| Formula | Case | Functional | Remark | Result |
|---|---|---|---|---|
| α-cristobalite SiO<sub>2</sub>(101) with a single-silanol density of 4.9 nm⁻² | band of the Hf-Cl stretch of Cl bonded to Hf (one mode per cell) at the reacting site after the step Hf-O-H* + HfCl4 → Hf-O-HfCl3* + HCl (earlier: HfCl4 binds at O-H and loses Cl as HCl, then H2O replaces the grafted group's Cl with OH, releasing HCl (three times)), 1.6 nm² supercell | rev-vdW-DF2 | not checked against measurements; the product may have lower forms; less sure, as it couples to atoms that were held | IR intensity per cell with the field normal to the surface 0.4 km/mol |
| bare (0001)-oriented Ru | band of the antisymmetric deformation of CH3 bonded to C (2 modes per cell) at the reacting site after the step EtSH → SEt* + H* (EtSH dissociates at a bond to H), 1.0 nm² supercell | GGA-PBEsol | not checked against measurements; the product may have lower forms | IR intensity per cell with the field normal to the surface 4.6 km/mol |
| a-InGaZnO<sub>4</sub> terminated by OH at an areal density of 6.9 nm⁻² | band of the rock of CH3 bonded to C (mixed with the C-C stretch of CH3 bonded to C; the 3rd highest in wavenumber of 3 such; 2 modes per cell) at the reacting site after the step O-AlMe(OiPr)* + H2O → O-Al(OH)(OiPr)* + CH4 (earlier: AlMe2(OiPr) monomer binds at O-H and loses Me as CH4), 1.2 nm² supercell | GGA-PBEsol | not checked against measurements; one small patch, and a learned potential made the glass; the product may have lower forms; rough, from few k-points | infrared band strength per cell, summed over the two in-plane axes 2.7 km/mol |
| β-phase Si<sub>3</sub>N<sub>4</sub> (0001) surface with areal densities of 6.0 NH<sub>2</sub>/nm² and 6.0 NH/nm² | band of the scissor of NH2 bonded to Hf and Si (3 modes per cell) at the reacting site after the step N-HfCl3* + N2H4 → N-HfCl2(NHNH2)* + HCl (earlier: HfCl4 binds at N-H and loses Cl as HCl), 1.5 nm² supercell | r2SCAN+rVV10 | not checked against measurements; the product may have lower forms | IR intensity per cell with the field normal to the surface 39 km/mol |
| hydroxylated m-HfO<sub>2</sub>(-111) surface (OH coverage: 2.3 nm⁻² terminal, 2.3 nm⁻² bridging) | band of the antisymmetric Mo-F stretch of F bonded to Mo (one mode per cell) at the reacting site after the step O-H* + MoF6 → O-MoF5* + HF, 1.3 nm² supercell | GGA-PBEsol | not checked against measurements; other bonds also changed, which the equation doesn't show; the product may have lower forms | IR intensity per cell with the field normal to the surface 1.9 km/mol |
| Si(100)-(2×1), with one H on each dimer atom | band of the Ir-Si stretch of Si bonded to Ir and three Si (mixed with the motion of the slab's own bonds; one mode per cell) at the reacting site after the step Si-H* + Ir(acac)3 → Si-Ir(acac)2* + Hacac, 1.2 nm² cell | r2SCAN+rVV10 | not checked against measurements; the product may have lower forms; less sure, as it couples to atoms that were held | IR intensity per cell with the field normal to the surface 21 km/mol |
| Ge(100)-(2×1) with coadsorbed OH and H (one pair per dimer, all OH along one edge of the dimer row) | band of the antisymmetric Hf-N stretch of N bonded to two C and Hf (mixed with the rock of CH3 bonded to N; symmetric N-C stretch of CH3 bonded to N; one mode per cell) at the reacting site after the step O-H* + Hf(NMe2)4 → O-Hf(NMe2)3* + HNMe2, 1.3 nm² supercell | r2SCAN+rVV10 | not checked against measurements; the product may have lower forms | IR intensity per cell with the field normal to the surface 0.0 km/mol |
| hydroxylated α-Al2O3(0001), with 15.3 bridging OH per nm² | band of the bend of OH bonded to two Al and Hf (the higher in wavenumber of 2 such; one mode per cell) at the reacting site after the step O-H* + O-Hf(OH)3* → (O)2Hf(OH)2* + H2O (earlier: HfCl4 binds at O-H and loses Cl as HCl, then H2O replaces the grafted group's Cl with OH, releasing HCl (three times)), 1.4 nm² cell | GGA-PBEsol | not checked against measurements; the product may have lower forms | IR intensity per cell with the field normal to the surface 33 km/mol |